| Compound | Case | Theory | Remark | Result |
|---|---|---|---|---|
| a-GaZnO (Ga:Zn = 1:2) | Zn atom (bonded to 4 O; 3.99 Å from the defect) at an O vacancy holding two H (charge +2; as one H on metal and a hydroxyl; the missing O was bonded to 1 Ga and 3 Zn; nearest metals Ga at 1.7 Å, Zn at 2.3 Å, Zn at 2.8 Å, Zn at 3.0 Å and Zn at 3.4 Å) | r2SCAN meta-GGA | such values missed their lab check; a learned potential made the glass | quadrupole coupling C_Q of ⁶⁷Zn -6.8 MHz; field-gradient asymmetry η 0.80 |
| amorphous Ga-Zn oxide (Ga:Zn = 1:5) | Zn atom (with a share of the trapped electrons; neighbours O at 1.99, 2.15 and 2.16 Å; nearest metal Zn at 2.76 Å; 1.79 Å from the defect) at an O vacancy (charge 0; the missing O was bonded to 4 Zn; nearest metals Zn at 1.5 Å, Zn at 1.8 Å, Zn at 1.9 Å, Zn at 2.5 Å and Zn at 3.3 Å) | r2SCAN meta-GGA | such values missed their lab check; a learned potential made the glass | quadrupole coupling C_Q of ⁶⁷Zn 18.7 MHz; field-gradient asymmetry η 0.73 |
| a-InZnO (In:Zn = 1:1) | Zn atom (bonded to 5 O; 3.96 Å from the defect) at interstitial H (charge -1; as H on metal; nearest metals Zn at 1.6 Å, Zn at 1.7 Å, In at 3.3 Å, Zn at 3.5 Å and In at 3.6 Å) | LAK on r2SCAN geometries | such values missed their lab check; a learned potential made the glass; usually not the lowest form at this charge; the sign means little, as η is near 1 | quadrupole coupling C_Q of ⁶⁷Zn -19.0 MHz |
| a-InZnO (In:Zn = 1:5) | Zn atom (bonded to 4 O; 3.87 Å from the defect) at interstitial H (charge -1; as a hydroxyl; nearest metals Zn at 2.5 Å, Zn at 2.5 Å, Zn at 2.6 Å, Zn at 2.7 Å and In at 2.9 Å) | HSE06 on r2SCAN geometries | such values missed their lab check; a learned potential made the glass; it may ionize in a larger cell; metals trap two of the electrons, and in HSE06 such forms are almost never as stable as charge +1; includes a lasting rearrangement of the glass | quadrupole coupling C_Q of ⁶⁷Zn -20.5 MHz |
| a-GaZnO (Ga:Zn = 2:1) | Zn atom (bonded to 4 O at 1.95 to 2.04 Å), defect-free, quenched sample 7 | r2SCAN with semicore states | such values missed their lab check; a learned potential made the glass | quadrupole coupling C_Q of ⁶⁷Zn -15.9 MHz |
| amorphous InGaZnO_x (In/Ga/Zn molar ratio 1/3/2) | Zn atom (bonded to 4 O; to 5 O without the defect; 3.80 Å from the defect) at an O vacancy (charge 0; the missing O was bonded to 1 Ga and 3 Zn; nearest metals Zn at 1.2 Å, Ga at 1.4 Å, Zn at 3.0 Å, Zn at 3.2 Å and Ga at 3.2 Å) | HSE06 on r2SCAN geometries | such values missed their lab check; a learned potential made the glass; includes a lasting rearrangement of the glass | quadrupole coupling C_Q of ⁶⁷Zn 28.8 MHz |
| amorphous InGaZnO_x (In/Ga/Zn molar ratio 2/1/3) | Zn atom (neighbours O at 1.90, 1.92 and 1.97 Å; H at 1.76 Å; nearest metal Zn at 2.87 Å; 1.76 Å from the defect) at an O vacancy holding one H (charge +1; as H on metal; the missing O was bonded to 2 In and 2 Zn; nearest metals Zn at 1.8 Å, In at 2.0 Å, In at 2.5 Å, Zn at 2.7 Å and In at 3.5 Å) | HSE06 on r2SCAN geometries | such values missed their lab check; a learned potential made the glass | quadrupole coupling C_Q of ⁶⁷Zn -27.3 MHz; field-gradient asymmetry η 0.74 |
| amorphous InGaZnO4 | Zn atom (bonded to 4 O; 2.86 Å from the defect) at an O vacancy (charge +2; the missing O was bonded to 2 Ga and 1 Zn; nearest metals Zn at 2.1 Å, Ga at 2.4 Å, Zn at 2.9 Å, Ga at 2.9 Å and In at 3.1 Å) | r2SCAN meta-GGA | such values missed their lab check; a learned potential made the glass | quadrupole coupling C_Q of ⁶⁷Zn -14.7 MHz; field-gradient asymmetry η 0.39 |
| amorphous InGaZnO_x (In/Ga/Zn molar ratio 2/3/1) | Zn atom (bonded to 4 O; 3.00 Å from the defect) at an O vacancy holding one H (charge -1; as H on metal; the missing O was bonded to 1 In and 2 Ga; nearest metals Ga at 1.7 Å, In at 1.8 Å, Ga at 2.1 Å, Ga at 3.0 Å and Ga at 3.5 Å) | r2SCAN meta-GGA | such values missed their lab check; a learned potential made the glass; the structure isn't a minimum in HSE06; metals trap two of the electrons, and in HSE06 such forms are almost never as stable as charge +1; includes a lasting rearrangement of the glass | quadrupole coupling C_Q of ⁶⁷Zn 23.4 MHz; field-gradient asymmetry η 0.56 |
| amorphous InGaZnO_x (In/Ga/Zn molar ratio 1/2/1) | Zn atom (neighbours O at 1.91, 1.94, 2.05 and 2.32 Å; nearest metal Ga at 3.00 Å; 2.55 Å from the defect) at an O vacancy (charge +2; the missing O was bonded to 1 In, 1 Ga and 1 Zn; nearest metals Zn at 2.5 Å, In at 2.8 Å, Ga at 2.9 Å, Ga at 3.2 Å and Zn at 3.3 Å) | HSE06 on r2SCAN geometries | such values missed their lab check; a learned potential made the glass | quadrupole coupling C_Q of ⁶⁷Zn 36.9 MHz; field-gradient asymmetry η 0.81 |
| amorphous InGaZnO_x (In/Ga/Zn molar ratio 1/1/2) | Zn atom (bonded to 4 O; 3.58 Å from the defect) at interstitial H (charge -1; as H on metal; nearest metals Zn at 1.6 Å, Ga at 1.8 Å, Zn at 2.9 Å, Ga at 3.0 Å and Ga at 3.3 Å) | HSE06 on r2SCAN geometries | such values missed their lab check; a learned potential made the glass; usually not the lowest form at this charge; includes a lasting rearrangement of the glass | quadrupole coupling C_Q of ⁶⁷Zn 22.6 MHz |
| amorphous Ga-Zn oxide (Ga:Zn = 1:1) | Zn atom (bonded to 4 O; 3.98 Å from the defect) at an O vacancy holding one H (charge +1; as H on metal; the missing O was bonded to 1 Ga and 3 Zn; nearest metals Zn at 1.9 Å, Zn at 1.9 Å, Ga at 2.0 Å, Zn at 2.4 Å and Zn at 3.7 Å) | HSE06 on r2SCAN geometries | such values missed their lab check; a learned potential made the glass | quadrupole coupling C_Q of ⁶⁷Zn 23.9 MHz |
| amorphous InGaZnO_x (In/Ga/Zn molar ratio 3/2/1) | Zn atom (bonded to 4 O; 3.03 Å from the defect) at an O vacancy holding one H (charge -1; as H on metal; the missing O was bonded to 2 In, 1 Ga and 1 Zn; nearest metals Ga at 1.6 Å, In at 2.1 Å, In at 2.2 Å, Zn at 2.9 Å and Zn at 3.0 Å) | HSE06 on r2SCAN geometries | such values missed their lab check; a learned potential made the glass; it may ionize in a larger cell; metals trap two of the electrons, and in HSE06 such forms are almost never as stable as charge +1 | quadrupole coupling C_Q of ⁶⁷Zn 30.3 MHz |
| amorphous In-Ga-Zn oxide (In:Ga:Zn = 4:1:1) | Zn atom (neighbours O at 1.82, 1.90 and 1.92 Å; nearest metal In at 3.01 Å; 2.4 Å from the defect) at an O vacancy (charge +2; the missing O was bonded to 2 In and 1 Zn; nearest metals In at 2.3 Å, Zn at 2.4 Å, In at 2.6 Å, Zn at 2.9 Å and In at 3.1 Å) | LAK on r2SCAN geometries | such values missed their lab check; a learned potential made the glass | quadrupole coupling C_Q of ⁶⁷Zn 53.2 MHz; field-gradient asymmetry η 0.42 |
| amorphous In-Ga-Zn oxide (In:Ga:Zn = 1:3:6) | Zn atom (bonded to 5 O; 3.63 Å from the defect) at interstitial H (charge -1; as H on metal; nearest metals Zn at 1.7 Å, Ga at 1.7 Å, Zn at 2.5 Å, Zn at 2.9 Å and Zn at 3.1 Å) | LAK on r2SCAN geometries | such values missed their lab check; a learned potential made the glass; usually not the lowest form at this charge | quadrupole coupling C_Q of ⁶⁷Zn -21.7 MHz |
| amorphous In-Zn oxide (In:Zn = 1:3) | Zn atom (bonded to 5 O; 2.50 Å from the defect) at interstitial H (charge -1; as a hydroxyl; nearest metals Zn at 2.3 Å, Zn at 2.5 Å, Zn at 2.7 Å, In at 2.7 Å and In at 2.7 Å) | LAK on r2SCAN geometries | such values missed their lab check; a learned potential made the glass; it may ionize in a larger cell; metals trap two of the electrons, and in HSE06 such forms are almost never as stable as charge +1 | quadrupole coupling C_Q of ⁶⁷Zn -29.8 MHz |
| a-InZnO (In:Zn = 2:1) | Zn atom (bonded to 4 O; 2.47 Å from the defect) at interstitial H (charge -1; as a hydroxyl; nearest metals Zn at 2.5 Å, In at 2.6 Å, In at 2.6 Å, Zn at 2.7 Å and In at 2.9 Å) | r2SCAN meta-GGA | such values missed their lab check; a learned potential made the glass; it may ionize in a larger cell; metals trap two of the electrons, and in HSE06 such forms are almost never as stable as charge +1; includes a lasting rearrangement of the glass | quadrupole coupling C_Q of ⁶⁷Zn 19.0 MHz; field-gradient asymmetry η 0.85 |
| amorphous InGaZnO_x (In/Ga/Zn molar ratio 3/1/2) | Zn atom (bonded to 4 O; 3.67 Å from the defect) at an O vacancy holding one H (charge -1; as H on metal; the missing O was bonded to 3 In; nearest metals In at 1.9 Å, In at 2.2 Å, In at 2.2 Å, Zn at 3.5 Å and Zn at 3.5 Å) | HSE06 on r2SCAN geometries | such values missed their lab check; a learned potential made the glass; it may ionize in a larger cell; metals trap two of the electrons, and in HSE06 such forms are almost never as stable as charge +1; includes a lasting rearrangement of the glass | quadrupole coupling C_Q of ⁶⁷Zn -17.9 MHz |
| a-InZnO (In:Zn = 1:2) | Zn atom (bonded to 4 O at 1.96 to 2.05 Å), defect-free, quenched sample 3 | LAK on r2SCAN geometries | such values missed their lab check; a learned potential made the glass | quadrupole coupling C_Q of ⁶⁷Zn 12.0 MHz |
| amorphous In-Ga-Zn oxide (In:Ga:Zn = 2:1:2) | Zn atom (bonded to 4 O; 3.28 Å from the defect) at an O vacancy with one H 3.5 Å away (charge -1; as H on metal; the missing O was bonded to 1 In, 1 Ga and 1 Zn; the metals nearest to the vacant site are Zn at 1.7 Å, In at 1.9 Å, In at 2.4 Å, Zn at 3.3 Å and In at 3.4 Å) | r2SCAN meta-GGA | such values missed their lab check; a learned potential made the glass; it may ionize in a larger cell; metals trap two of the electrons, and in HSE06 such forms are almost never as stable as charge +1 | quadrupole coupling C_Q of ⁶⁷Zn -29.5 MHz; field-gradient asymmetry η 0.59 |
| amorphous InGaZnO_x (In/Ga/Zn molar ratio 5/1/6) | Zn atom (bonded to 4 O at 1.86 to 1.98 Å), defect-free, quenched sample 5 | LAK on r2SCAN geometries | such values missed their lab check; a learned potential made the glass | quadrupole coupling C_Q of ⁶⁷Zn -13.6 MHz |